First-principles data

Q: What does r2SCAN give for Sr2Al2SiO7 in P21?
A: The magnetization M is 0.0 Bohr magnetons per atom.

Q: What does r2SCAN give for Ba2Mn2O5 in Imma, no. 74?
A: The D_calc is 5.86 g cm⁻³, the decomposition energy ΔEd (compound minus competing phases) is 89 meV per atom, the cohesive energy per atom is 5.25 eV per atom and the D(EF) is 0.11 per eV per atom.

Task: estimate the HSE06 result for BaGaH5 in Pmn21, no. 31.
Answer: computed E_gap 4.2 eV

Q: What does diffusion Monte Carlo on cohesion (with LDA's fixed nodes) give for CsHO5Si2 in C2/m, no. 12?
A: The diffusion Monte Carlo cohesive energy is 5.55 eV per atom.

Q: What does r2SCAN+rVV10 give for AgCuGeTe4Zn in I-4, no. 82?
A: The mean atomic volume is 28 Å^3/atom.

Task: estimate the r2SCAN result for Ru5Si4Zn in P4/mmm, no. 123.
Answer: D_calc 9.03 g cm⁻³, decomposition energy ΔEd (compound minus competing phases) 5 meV per atom, cohesive energy per atom 5.74 eV per atom and D(EF) 0.31 per eV per atom

Task: estimate the r2SCAN result for the (11-2) Hf3Ni2Zr2 surface in C2/m, no. 12 (non-spin-polarized).
Answer: work function φ 3.9 eV

Task: estimate the r2SCAN+U+rVV10 result for SrTe2 in Pa-3, no. 205.
Answer: bulk elastic modulus 29 GPa

Q: What does HSE06 fit to orders give for CsMnSe3Y in Cmcm, no. 63 (transition: Néel)?
A: The mean-field T_N from exchange constants fitted to magnetic orderings in HSE06 is 146 K, the θCW (HSE06, fit to magnetic configurations) is -195 K, the magnon bandwidth W from a fit to HSE06 energies of magnetic configurations is 18 meV and the spin-wave velocity (HSE06, total-energy mapping) is 11.2 km s⁻¹.

Q: What does r2SCAN give for the (210) BeO2Zn surface in Pna21, no. 33?
A: The E_surf is 1.3 J/m².

Q: What does r2SCAN give for the (10-10) In7Sr2 surface in P-3m1, no. 164?
A: The work function φ is 3.4 eV.

Task: estimate the r2SCAN result for the (112) AsRhTi surface in Pnma, no. 62.
Answer: work function φ 4.4 eV